{"formula": "titanium molybdenum germanide (TiMoGe)", "sg": "I4/mmm", "xc": "PBEsol", "lowest zone-centre optic mode frequency (negative when imaginary) [cm⁻¹]": 120.4}
{"formula": "Ge3SnO6", "sg": "R-3", "xc": "MACE-MPA-0 (machine-learned potential)", "volume [Å³/atom]": 13}